Simulation summary

According to r2SCAN meta-GGA, Al5 As6 Ga3 P2 (R3m, no. 160) has a length of lattice vector a of 3.976 Å and a lattice constant c of 77.92 Å. According to DFT (PBEsol), In1 Mn1 (P4/mmm, no. 123) has a length of lattice vector a of 2.901 Å, a lattice constant c of 3.865 Å, a volumetric mass density of 8.666 g/cc, a mean nearest-neighbor separation of 2.818 Å and a mean nearest-neighbour (NN) distance of manganese for a coordination number of 12 of 2.846 Å. At the r2SCAN meta-GGA level, Te substituting for P (next to 4 Ga) in Ga2Al4N3P3 (P3m1) (1 in 12) shows a length of lattice vector a of 3.530 Å, a lattice constant c of 17.17 Å, an avg. dopant–NN distance (4 neighbors) of 2.554 Å and a per-atom volume change ΔV/V_0 of 1.965 %. According to r2SCAN meta-GGA, Cd1 Rb1 Se2 Tl1 (C2/m, no. 12) has a length of lattice vector a of 17.78 Å, a lattice parameter b of 4.437 Å, a lattice constant c of 10.08 Å and a β angle of the conventional unit cell of 120.2 deg.